DFT results

Calculations on NaIn(TeO3)2 (Pbca) (on the r2SCAN structure) with G₀W₀@r2SCAN yield a calculated E_gap of 5.12 eV.